Calculated properties

1. MoSi2 (space group I4/mmm, tetragonal), randomly distributed Mo vacancies, 3.2 defects per 100 lattice sites, i.e. 10% of the Mo sublattice: DFT-PBEsol shortest Mo–Mo distance 3.13 Å, minimum interatomic distance r_min for Mo-Si pairs 2.54 Å, shortest Si–Si distance 2.44 Å